Simulation summary

[PBEsol] Y2Cu3Ga2 (C2/m): elastic Debye temperature θD = 317.6 K
[PBEsol] ZrIrPtZn(100) slab (I-4m2, No. 119), 4.1 Å thick film: surface energy per unit area = 2.16 J/m²
[HSE06] Sc2Au4ZnGa(10-10) slab (R-3m, No. 166), 6.6 Å thick film: average DOS within approximately ±0.2 eV of the Fermi level = 0.404 states/eV per atom
[PBEsol] Ba2SiS5 (Cm, No. 8): mean shortest distance from S to any other atom = 2.101 Å